{"formula": "InGa3PSb3", "sg": "Amm2", "xc": "r²SCAN+D4", "E_form [eV per atom]": -0.2}
{"formula": "monoclinic Ge₇S₂Se₂Te₃", "sg": "C2/m, No. 12", "xc": "r²SCAN", "E_form [eV per atom]": -0.1}
{"formula": "LaAgSn", "sg": "F-43m", "xc": "RPA@r²SCAN", "E_form [eV per atom]": -0.6}
{"formula": "cubic Mg₃ZrPt₄", "sg": "Im-3m, No. 229", "xc": "PET-OMat-S (machine-learned potential)", "E_form [eV per atom]": -0.9}
{"formula": "Ag5Sn", "sg": "R32", "xc": "HSE06", "E_form [eV per atom]": 0.0}
{"formula": "tetragonal AuCuInGaTe₄", "sg": "I-4, No. 82", "xc": "r²SCAN", "E_form [eV per atom]": -0.3}
{"formula": "tetragonal HfZr₂Au", "sg": "P4/mmm, No. 123", "xc": "PBEsol", "E_form [eV per atom]": -0.3}
{"formula": "BaMgCu2Al2", "sg": "P-3m1", "xc": "HSE06", "E_form [eV per atom]": -0.2}
{"formula": "cubic LaNi₄Ag", "sg": "F-43m, No. 216", "xc": "r²SCAN", "E_form [eV per atom]": -0.1}
{"formula": "Rh5Sb3", "sg": "Cmmm", "xc": "r²SCAN", "E_form [eV per atom]": -0.2}
{"formula": "tetragonal LaAu₄", "sg": "I4/mmm, No. 139", "xc": "optB86b-vdW", "E_form [eV per atom]": -0.6}
{"formula": "HfZrPt2Se4Te4", "sg": "Cm", "xc": "vdW-DF2", "E_form [eV per atom]": -0.7}